DFT-r2SCAN predicts that the (001) surface of BaZrN2 (P4/nmm) (ending in Ba over N, from the bulk band edges) has an E_vac − E_VBM of 2.19 eV.